Simulation summary

| Compound | Space group | Theory | Fermi-level density of states [per eV per atom] |
|---|---|---|---|
| V2CP MAX phase | - | DFT-r2SCAN | 0.41 |
| tetragonal TaV2Mn3 | P4/mmm, no. 123 | DFT-r2SCAN | 0.42 |
| Mg3NiAl3Ge2 | P-62m | DFT-r2SCAN | 0.17 |
| monoclinic ordered Mg1.5Zn3.5Au2 | C2/m, no. 12 | DFT-r2SCAN | 0.23 |
| monoclinic Y4Ir2In5 | P2/m, no. 10 | DFT-r2SCAN | 0.60 |
| orthorhombic TaPdB | Cmcm, no. 63 | DFT-r2SCAN | 0.34 |
| orthorhombic SrCaGaSn | Amm2, no. 38 | DFT-r2SCAN | 0.29 |
| cubic Pd3Te | Fm-3m, no. 225 | DFT-r2SCAN | 0.42 |